Computed values

According to r2SCAN with HSE06 band edges, Mg on Er's site in KErO2 (R-3m) has a photoluminescence linewidth at room temperature for recombination of a conduction-band electron with the defect in charge state 0 of 0.67 eV.
According to r2SCAN, Mg8IrAu2(010) (#12) (outermost layer Mg8IrAu2, subsurface Mg8IrAu2) has an outward shift δz of outer Ir atoms with respect to mid-slab of -0.52 Å and an outward shift δz of outer Au atoms with respect to mid-slab of -0.17 Å.
According to r2SCAN, Ge interstitial migration in diamond-cubic carbon (q = +2) has an E_mig for diffusion in three dimensions of 5.19 eV.
At the r2SCAN level, the (101) surface of Sc2Ge3 (Immm) (ending in Ge over Sc) shows a vacuum work function of 4.32 eV.
At the r2SCAN level, a neutral Y vacancy (V_{Y}) in Heusler YPd2In (Y-rich) shows a formation energy of 2.64 eV.
According to r2SCAN+rVV10 with HSE06 band edges, a F-on-O substitution (F_{O}) in palladium(II) selenite (#11) (4f site at (0.3, 0.54, 0.29)) has a (0/+) thermodynamic transition level above the valence band edge of 1.19 eV, a (0/+) thermodynamic transition level below the conduction band edge of 1.65 eV, a (-/0) thermodynamic transition level above the valence band edge of 1.34 eV and a (-/0) thermodynamic transition level below the conduction band edge of 1.50 eV.
According to HSE06, the Al–F complex (Al_{Ga}–F_{O}) in indium gallium zinc oxide (#10) (alloy in an ordered configuration) has a net magnetic moment of the defect with charge +1 of 0 μ_B.
According to HSE06, a random alloy of Zn0.5Fe0.5V2O4 (I41/a) has a calculated electronic band gap of 2.18 eV.
At the r2SCAN level, a random alloy of Ba0.214Sr1.786In2O5 (Ima2) shows an energy of mixing of 1.1 meV per atom, an alloy interaction parameter of 0.052 eV per shared site, a ρ of 5.80 g/cm³ and an excess volume over the linear Vegard interpolation between end members of 0.0 %.
At the HSE06 level, HgZnS2(112) (#115) (outermost layer S, subsurface HgZn, from the bulk band edges) shows an IP of 6.26 eV.
According to r2SCAN, TmCo3B2(11-20) (#191) (outermost layer half a layer of Co, subsurface TmCoB2) has a mean in-plane tensile surface stress of -2.8 N/m.
According to r2SCAN with HSE06 band edges, substitutional holmium on the sodium site in As1 Cd1 Na1 (Pnma) (in the growth limit that most favours this defect) (remark: further charges may be stable) has an energy of formation for net charge +2 with the electron chemical potential at the VBM of 0.38 eV, an energy of formation for net charge +1 with the electron chemical potential at the VBM of 0.60 eV and an energy of formation for net charge 0 with the electron chemical potential at the VBM of 0.83 eV.
As measured, FeAsS (P21/c) has a density of 6.163 g/cm³ (arsenopyrite, 298 K). At the r2SCAN level, FeAsS (P21/c) shows an E above hull of 5 meV per atom, a cohesive energy E_c of 3.86 eV/atom and a ρ of 6.34 g/cm³.
According to r2SCAN+rVV10 with HSE06 band edges, Te vacancy in rock-salt PbTe (Fm-3m) (remark: further charges may be stable) has a full width at half maximum of the emission band at room temperature for hole capture at charge 0 of 0.27 eV.
According to HSE06, K3Mo2Br9(0001) (#176) (outermost layer K, subsurface 3 Br, from the bulk band edges) has an EA of 3.06 eV.
At the r2SCAN level, Chevrel phase YbMo6Se8(01-12) (outermost layer Se, subsurface half a layer of Se and Mo) shows an outward shift δz of outer Se atoms with respect to mid-slab of 0.14 Å.
According to r2SCAN with HSE06 band edges, an Al-on-In substitution (Al_{In}) in corundum-type diindium trioxide (#167) has an E_ZPL (electron capture, initial charge +1) of 1.87 eV, a relaxation energy for electron capture in charge state +1 of 1.14 eV, a mean energy of the phonons coupled to electron capture by a center of charge +1 of 49 meV, a lower bound on the HR factor for electron capture at charge +1 of 23.4, a configuration-coordinate crossing-point barrier for electron capture by the +1 charge state of 0.12 eV and a vertical emission energy for radiative electron capture by the +1 state of 0.73 eV.
At the r2SCAN level, a random mixed crystal of Ta1.25V0.75O5 (#15) shows an energy of mixing of 21.1 meV per atom, an alloy interaction parameter of 0.316 eV per shared site, a ρ of 7.20 g/cm³ and an excess volume over the linear Vegard interpolation between end members of 0.5 %.
According to r2SCAN, the (10-10) surface of Co2Ga2Sn (P-3m1) (ending in half a plane of Sn over CoGa) has an outward shift δz of outer Sn atoms with respect to mid-slab of 0.10 Å.
According to HSE06, In2Se5(40-1) (#12) (outermost layer Se, subsurface Se and In, from the bulk band edges) has an EA of 4.58 eV.
According to HSE06, a H interstitial (H_{i}) in MgCd2Te3 (#9) has a (-/+) thermodynamic transition level above the valence band edge of 1.22 eV and a (-/+) thermodynamic transition level below the conduction band edge of 0.92 eV.
At the r2SCAN level, Mg2VRh5B2(100) (#127) (outermost layer B, subsurface Rh and, on the other side, outermost layer Mg, subsurface Rh) shows a mean surface excess energy per unit area of 2.15 J/m² and a directionally averaged mean tensile surface stress f of 0.6 N/m.
According to r2SCAN+rVV10 with HSE06 band edges, a Te vacancy (V_{Te}) in molybdenum(IV) telluride (#187) (2h (1/3, 2/3, z) site with z = 0.06, growth conditions minimizing the defect formation energy) has a formation energy for E_F in the middle of the band gap of 2.48 eV.
According to r2SCAN+rVV10, CoPtTe4 (C2/m) has an exfoliation energy normalised by in-plane area of 36.6 meV/Å^2, an exfoliation energy E_exf of 163 meV per atom, an E_exf (lower-energy stacking) of 37.2 meV/Å^2, a monolayer DOS at E_F of 0.31 per eV per atom and a single-layer work function Φ of 5.10 eV.
At the r2SCAN level, Sc2Cr4Al3C3(110) (#15) (outermost layer Sc, subsurface Al) shows a vacuum work function of 3.62 eV.
At the r2SCAN level, PrOsPO (#129) shows a DOS at E_F with SOC of 0.17 per eV per atom.
According to r2SCAN+rVV10, Ti3P2S8 (#164) has a single-layer work function Φ of 4.61 eV, a M_tot (monolayer) of 2 μB per formula unit, a layer height h from lowest to highest nucleus of 4.92 Å, a monolayer strain on release from the crystal of 0.5 %, a repeat distance per layer in the bulk of 7.06 Å and a shortest distance between atoms in adjacent layers of 3.27 Å.
At the r2SCAN level, orthorhombic barium metaniobate(001) (#20) (outermost layer half a layer of Ba2O2, subsurface 3 O, from the bulk band edges) shows an IP of 5.78 eV.
At the r2SCAN level, a random mixed crystal of Ca0.75Ba0.25F2 (#62) shows an average volume per atom of 13.8 Å³/atom.
At the r2SCAN with HSE06 band edges level, a Li-on-Y substitution (Li_{Y}) in bixbyite yttrium sesquioxide (site 8a: 0 0 0) shows a photoluminescence linewidth at room temperature for recombination of a conduction-band electron with the defect in charge state -1 of 0.66 eV.
According to DD-RSH-CAM, a native La interstitial (La_{i}) in orthorhombic lanthanum scandium oxide (remark: further charges may be stable) has a (2+/3+) thermodynamic transition level above the valence band edge of 4.91 eV, a (2+/3+) thermodynamic transition level below the conduction band edge of 2.31 eV, a (+/2+) thermodynamic transition level above the valence band edge of 5.50 eV, a (+/2+) thermodynamic transition level below the conduction band edge of 1.72 eV, a (-/+) thermodynamic transition level above the valence band edge of 5.56 eV and a (-/+) thermodynamic transition level below the conduction band edge of 1.66 eV.
According to r2SCAN+rVV10, PdVTe4 (#8) has a calculated band gap energy E_g of the free-standing monolayer of 0.00 eV.